RhCa2P in #160; r²SCAN+rVV10; colour parameter L* 73; a* value 16; yellowness (b*) 3; chroma (C*_ab) 16
Al3Cu2IrZr3 in #189; r2SCAN meta-GGA; electron occupation of the 4d subshell per zirconium atom 3.1; barycentre of the filled part of the Zr 4d band referenced to the Fermi energy -1.89 eV; electron occupation of the 5d subshell per iridium atom 8.1; barycentre of the filled part of the Ir 5d band referenced to the Fermi energy -3.20 eV; electron occupation of the 3d subshell per copper atom 9.6; barycentre of the filled part of the Cu 3d band referenced to the Fermi energy -3.43 eV
Ag3Mg2Sr in #63; r2SCAN meta-GGA; E_form -0.18 eV atom⁻¹
CsInS2O8 in #147; r2SCAN meta-GGA; electron effective mass 0.80 mₑ
UGdLi4O6 in #5; r²SCAN+U; electron effective mass 18.00 mₑ
Al3CuY3 in #12; r2SCAN meta-GGA; atomic volume 22.8 Å³/atom
Al2Ag2Mg in #12; r2SCAN meta-GGA (remark: metallic, and in good metals electrons carry most of the heat); bulk/shear modulus ratio 2.92; P-wave velocity V_P 4.66 km/s; shear sound velocity 2.26 km/s; average sound velocity 2.54 km/s; T_D 292 K; minimum lattice thermal conductivity 0.76 W/mK
Al3PtSr2 in #194; r2SCAN meta-GGA; atomic volume 22.1 Å³/atom